Calculations on Hf2GaC (space group P63/mmc) with r2SCAN, for the best-conducting or the mean polarisation (remark: above a zero of ε1 at 1.33 eV that is too damped to count) yield an energy of the lowest plasmon for the best-conducting or the mean polarisation of 16.35 eV.

Calculations on tetragonal Sc2HfN3 (space group I4/mmm, No. 139) with r2SCAN yield a magnetic moment of 0.00 μB per atom.

Calculations on ABW-type RbAlSiO4 with r2SCAN+rVV10 yield a density of 3.22 g/cm³, an energy above competing phases of -48 meV/atom and a cohesive energy of 6.03 eV/atom. Measurements on it find a density of 3.14 g/cm³.

Calculations on tetragonal Fe4Ge (space group I4/m, No. 87) with r2SCAN yield a density of 8.09 g/cm³, an energy above competing phases of 36 meV/atom, a cohesive energy of 4.54 eV/atom and a states at Fermi level of 0.54 per eV per atom.

With r2SCAN+rVV10, we obtain for tetragonal NaGa2Sn2 (space group I4/mmm, No. 139) a formation energy of -0.07 eV per atom.

Calculations on orthorhombic Tl3AsSe4 (021) (space group Pnma, No. 62) with r2SCAN yield a surface energy of 0.17 J/m².

Calculations on rhombohedral SrSn3S4 (space group R-3m, No. 166) with r2SCAN yield a magnetic moment of 0.00 μB per atom.

With Boltzmann transport at a constant relaxation time (r2SCAN's bands fitted to HSE06's, with spin-orbit coupling), we obtain for half-Heusler ScNiSb (temperature: 600, bands: hse06) a Seebeck coefficient without doping at 600 K of 38 μV/K.

Calculations on monoclinic Zr6C3O2 (space group C2/m, No. 12) with r2SCAN yield a density of 6.74 g/cm³, an energy above competing phases of -25 meV/atom, a cohesive energy of 7.38 eV/atom and a states at Fermi level of 0.27 per eV per atom.

With r2SCAN, we obtain for Ti3GeO (space group Cmcm) a shear modulus of 86 GPa and a Young's modulus of 223 GPa.

Calculations on anti-ThCr2Si2-type La2BiO2 (103) with r2SCAN yield a work function of 2.81 eV.

With r2SCAN, we obtain for cubic Dy3Cu3Sb4 (111) (space group I-43d, No. 220) (remark: may be polar) a surface energy of 1.17 J/m².